Simulation summary

With TASK, we obtain for O interstitial near the amorphous ZrO2/amorphous Al2O3 interface (5.3 Å into the amorphous ZrO2 from interface 1, bonded to 3 Zr at charge +2, bonded to 3 Zr at charge -2) (remark: one site in one model; a metastable level in HSE06; its depth differs with its charge; the same calculation in HSE06 missed its lab check) a 0/-1 trap level above the valence band edge of amorphous ZrO2 of 1.18 eV.
With r²SCAN, we obtain for an O vacancy near the interface of amorphous ZrO2 on amorphous SiO2 (0.6 Å into the amorphous ZrO2 from interface 2, at a site bonded to 1 Si + 2 Zr) (remark: one site in one model; a metastable level in HSE06; a nearby site is lower; a lower state of another sort isn't counted; includes a wider rearrangement of the stack; the same calculation in HSE06 missed its lab check) a +1/0 trap level above the valence band edge of amorphous ZrO2 of 1.86 eV.